{"compound": "arsenic vacancy (V_As) in the vicinity of the HfO2/GaAs(110) interface", "system": "3.1 Å deep in GaAs, measured from interface 1 (upper (110) face of GaAs against HfO2), 4 Ga neighbours", "method": "TASK", "remark": "one site in one model; the defect moves or rebonds away from this site; not converged with the cell's size; the same calculation in HSE06 missed its lab check", "ε(-1/-3) − E_VBM, GaAs [eV]": 0.94}
{"compound": "O vacancy with added F near the interface of Al2O3 on GaAs(001) terminated by Ga", "system": "0.1 Å into the amorphous Al2O3 from interface 1, the upper cation-terminated (001) face of GaAs against Al2O3", "method": "HISS", "remark": "one site in one model; a metastable level in HSE06; the same calculation in HSE06 missed its lab check", "ε(0/-1) − E_VBM, GaAs [eV]": 0.73}
{"compound": "vacant P site near the interface of pseudomorphic In0.5Ga0.5P on GaAs(001)", "system": "z = 0.7 Å into In0.5Ga0.5P, with z = 0 at interface 1, site surrounded by 3 Ga and 1 In nearest neighbours", "method": "HSE06", "remark": "one site in one model; one charge is only metastable; this method missed its lab check", "ε(+3/+2) − E_VBM, GaAs [eV]": -0.11, "depth of the (+3/+2) level below the GaAs conduction band minimum [eV]": 1.36, "ε(+3/+2) − E_VBM, In0.5Ga0.5P [eV]": 0.24, "depth of the (+3/+2) level below the In0.5Ga0.5P conduction band minimum [eV]": 1.51, "ε(+3/+1) − E_VBM, GaAs [eV]": -0.30, "depth of the (+3/+1) level below the GaAs conduction band minimum [eV]": 1.54}
{"compound": "near-interface H_i at the GaAs(001)/pseudomorphic Al0.25Ga0.75As interface", "system": "2.8 Å into the Al0.25Ga0.75As from interface 1, bonded to 1 As + 1 Ga at charge +1, bonded to 1 Al at charge -1", "method": "HSE06", "remark": "one site in one model; its depth differs with its charge; this method missed its lab check", "ε(+1/-1) − E_VBM, GaAs [eV]": 0.66, "depth of the (+1/-1) level below the GaAs conduction band minimum [eV]": 0.59, "ε(+1/-1) − E_VBM, Al0.25Ga0.75As [eV]": 0.80, "depth of the (+1/-1) level below the Al0.25Ga0.75As conduction band minimum [eV]": 0.77}